When Sr2CuPdCl8 (Fmmm) is calculated with LDA+U (remark: not the ground state; doubtful: it includes the strain energy of another functional's geometry), the mixing energy relative to SrCuCl₄ and SrPdCl₄ in the I4/mcm structure is -0.270 meV per atom.